First-principles data

crystal & space group & case & measured & theory & remark & electron effective mass [m₀] \\
\hline
C2N2Se & Pbca & on the lattice of C2N2S & - & r2SCAN meta-GGA & doubtful: the result may have an error that comes from the set-up or the analysis & 1.39 \\
CaTl$_{2}$I$_{4}$ & No. 12 & - & - & WC & - & 0.42 \\
Hf$_{4}$Pt$_{4}$TlInSb$_{2}$ & No. 82 & - & - & OFR2 & doubtful & 0.77 \\
Sb$_{4}$SSe$_{3}$Te$_{2}$ & No. 160 & biaxially strained by -3% in the (0001) plane & - & HSE06+D3 & - & 0.26 \\
Sr$_{2}$SiS$_{4}$ & No. 40 & - & - & TM & doubtful & 0.94 \\
Ga$_{5}$Al$_{3}$TeSe$_{7}$ & No. 156 & biaxially strained by -2.25% in the (0001) plane & - & DFT-LDA & doubtful: the gap is so narrow that the bands may be inverted & 0.55 \\
InSe & C2/m & -1.5% biaxial strain in the (100) plane, other dimensions held & unstrained InSe (phase not stated): electron mass = 0.143 m_e & HSE06+D3 & - & 0.23 \\
CdZrSi2O7 & C2 & -4.5% uniaxial strain along [100], other dimensions held & - & HSE06 hybrid DFT & - & 0.56 \\
NaBiTi2O6 & C2/c & - & - & AM05 & - & 2.60 \\
BClBrI & P21/m & - & - & MGGAC & - & 2.76 \\
MnGeO$_{4}$ & No. 12 & - & - & MS0 & doubtful & 0.99 \\
β-Li$_{3}$TaO$_{4}$ & - & -3% [100] uniaxial strain, lateral dimensions fixed & - & DFT (PBEsol) & - & 1.53 \\